Calculations on LaAuS2 (Pbcm, #57) with r²SCAN shifted to the HSE06 gap yield a static index of refraction (electronic only) of 2.85, an ε∞ of 8.14, an index of refraction at 589 nm of 3.20, a long-wavelength birefringence of 0.231, a double refraction for 589 nm light of 0.394 and a lowest photon energy with direct absorption coefficient α_dir ≥ 1 μm⁻¹ of 2.34 eV.